Calculated properties

Within r2SCAN on r2SCAN+rVV10 geometries, an unsupported 8-cation-layer (101) slab cleaved from ferroelectric o-HfO2 (Pca21) (polar direction [001], 1×2 periodicity, OH⁻/H⁺ adsorbed on the positive/negative surface, 1 of each ion per 73 Å² cell) (remark: not checked against measurements; includes the effect of the field from its faces' net charge; the bare film is only metastable) is found to have a reaction energy relative to the bare film per pair of charges added to the surfaces, with uptake of H2O (negative if favorable) of -3.889 eV.
Within HSE06 on r2SCAN+rVV10 geometries, a t-ZrO2 (001) slab in vacuum (P42/nmc, 6 cation layers) (each surface loses 2 O per 26 Å² cell and gains 2 F per O lost, hkl referred to a 3.6 × 3.6 × 5.2 Å cell) (remark: not checked against measurements; the bare film is only metastable; it may have no barrier to the lower form; only metastable) is found to have a reaction energy relative to the bare film per O replaced by 2 F, consuming HF and releasing H2O (negative if favorable) of -1.709 eV and an ionisation energy change ΔIE from the bare film (bulk band-edge reference, two-face average) of 0.66 eV.
an unsupported 8-cation-layer (011) slab cleaved from ferroelectric o-Hf0.5Zr0.5O2 (Pca21) (polar axis c, Hf and Zr in alternate planes, with 1 × (O replaced by N on the positive face and O replaced by F on the negative face) per 37 Å² cell) was studied in one-shot HSE06 on r2SCAN+rVV10 orbitals and geometries (remark: not checked against measurements; the bare film is only metastable), where its energy change from the bare film (per pair of charges put on the faces, taking up HF and NH3 and giving off H2O, negative if favorable) equals 0.025 eV and its ionisation energy change ΔIE from the bare film (bulk band-edge reference, two-face average) equals 0.22 eV.